Formula & System & Method & Remark & Result \\
\hline
N2H4* decomposition to 2 NH2* on the (0001) surface of ruthenium already carrying 1.9 cyclopentadienyl (Cp) groups per square nanometer & surface cell area 1.59 nm² & r2SCAN+rVV10//rev-vdW-DF2 & the same calculation in rev-vdW-DF2 missed its lab check on clean surfaces' barriers & forward activation barrier from the adsorbed reactant 0.42 eV; E$_a$ of the reverse step, with the products adsorbed apart as the reference 2.43 eV \\
the reaction cyclo[CH(O)CHCH2CH2CHCH]* → chd* + O* on Ir(211) & chd: 1,3-cyclohexadiene & optB88-vdW//rev-vdW-DF2 & the same calculation in rev-vdW-DF2 missed its lab check & forward activation barrier from the adsorbed reactant 0.95 eV \\